Simulation summary

Crystal & Functional & Remark & Result \\
\hline
amorphous ZrO2–crystalline AlRu interface, interfacial oxygen 2 nm⁻² & r2SCAN with HSE06 band edges & a learned potential made the glass; doubtful & Schottky barrier Φp 3.807 eV \\
P42/mnm MoO2(100) on a R-3 CaSnO3(0001) substrate & r2SCAN+rVV10 & this method failed a lab check: work of separation & interface separation energy 0.58 J m⁻² \\
1L WSSe (S side down)/V(110) interface & r2SCAN+rVV10 & - & unrelaxed W_sep 1.930 J m⁻²; interlayer distance 2.076 Å; WF of the contact 4.969 eV; ΔE_vac on adding the sheet -0.979 eV \\
Ca2N on ZnO(10-10) & DFT (r2SCAN) & - & interfacial energy -4.28 J m⁻² \\
Fd-3m C(111) on Fm-3m LaP(100) & r2SCAN+rVV10 & - & minimum distance across the interface d_min 1.95 Å \\
F-43m CdTe(110) on a P21/c LaVO4(001) substrate & r2SCAN+rVV10 with HSE06 band edges & - & VBM of CdTe relative to LaVO4 3.19 eV; CBM of CdTe relative to LaVO4 -0.63 eV \\
F-43m InP(110) on an I-42d CuGaTe2(110) substrate & r2SCAN+rVV10 & this method missed its lab check & CBM of InP relative to CuGaTe2 -0.43 eV \\
I41/amd Zr9S2(101) on a P3221 SiO2(10-10) substrate & r2SCAN+rVV10 & - & minimum distance across the interface d_min 2.14 Å; interface dipole -3.14 eV \\
I-42d CuInS2(101) on an I-42d CuGaSe2(101) substrate, coincidence cell 2 & hybrid DFT (HSE06) & not checked against measurements & VBM of CuInS2 relative to CuGaSe2 -0.21 eV; CBM of CuInS2 relative to CuGaSe2 -0.40 eV \\
film of Fe(110) on tetragonal zirconia-type ZrO2(101) & r2SCAN+rVV10 with HSE06 band edges & - & Schottky barrier Φn 1.72 eV \\
CdZnTe2(001) contacted by Al & r2SCAN with HSE06 band edges & this method failed a lab check: a barrier's change between two contacts on one III–V crystal; this method failed a lab check: a barrier's change between two nitrides or other such compounds on Si or Ge & Schottky barrier Φn 0.83 eV; Schottky barrier Φp 0.65 eV \\
ScNi2 on 3C-SiC(001) & r2SCAN with HSE06 band edges & this method failed its lab check & Schottky barrier Φn 0.75 eV; Schottky barrier Φp 1.47 eV \\
P-4m2 Ga2AsP(100) [zincblende (110)] on a P213 RuSi(110) substrate & r2SCAN+rVV10 & - & interface separation energy 1.93 J m⁻²; minimum distance across the interface d_min 2.28 Å; interface dipole -0.85 eV \\
Fm-3m Na2Se(111) on Pmn21 Ag3PSe4(010) & r2SCAN+rVV10 with HSE06 band edges & - & VBM of Na2Se relative to Ag3PSe4 0.00 eV; CBM of Na2Se relative to Ag3PSe4 1.62 eV \\
P-3m1 PtSe2(0001) on a P-3m1 La2O2S(01-11) substrate & r2SCAN+rVV10 & this method failed a lab check: work of separation & interface separation energy 0.41 J m⁻² \\
interface of β-Ga1.25Al0.75O3 with β-Ga2O3 (substrate: β-Al0.5Ga1.5O3(−201)) & a dielectric-dependent hybrid+SOC & - & CBM of β-Ga2O3 relative to β-Ga1.25Al0.75O3 -0.592 eV; calculated band gap of β-Ga1.25Al0.75O3 5.886 eV; calculated band gap of β-Ga2O3 5.163 eV \\
I4/mcm TiSb2(101) on F-43m InSb(110) & r2SCAN+rVV10 with HSE06 band edges & this method failed a lab check: a barrier's change between two metals on one substrate & Schottky barrier Φn 0.05 eV; Schottky barrier Φp 0.04 eV \\
Fd-3m Ge(110) on a P-4m2 AlInAs2(112) [zincblende (110)] substrate, coincidence cell 2 & r2SCAN+rVV10 & not checked against measurements & VBM of Ge relative to AlInAs2 0.66 eV; CBM of Ge relative to AlInAs2 -0.10 eV \\
ZnO(10-10) contacted by Pt3In & DFT (r2SCAN) & - & interfacial energy 1.05 J m⁻² \\
interface of Al0.1875In0.8125P with InP0.5625As0.4375 (substrate: InP(110)) & HSE06+SOC & - & CBM of InP0.5625As0.4375 relative to Al0.1875In0.8125P -0.332 eV; VBM of Al0.1875In0.8125P relative to InP0.5625As0.4375 -0.363 eV; calculated band gap of Al0.1875In0.8125P 1.614 eV; calculated band gap of InP0.5625As0.4375 0.919 eV \\
TaIr on ZnSe(001) & r2SCAN with HSE06 band edges & this method failed its lab check & Schottky barrier Φn 1.48 eV; Schottky barrier Φp 0.81 eV \\
Si(111) contacted by ScSi, with Ga segregation & DFT (r2SCAN) & - & interfacial energy 0.93 J m⁻² \\
Fd-3m Si(110) on P-4m2 Ga2AsP(112) [zincblende (110)], fit 2 & r2SCAN+rVV10 & - & interface separation work (W_sep) 2.61 J m⁻²; closest atomic contact across the interface 2.30 Å; interface dipole 0.19 eV \\
C2/c Ba2ZnO3(010) on a Pbcn Rh2S3(100) substrate & r2SCAN+rVV10 & - & interface separation energy 0.83 J m⁻²; minimum distance across the interface d_min 2.24 Å; interface dipole -2.78 eV \\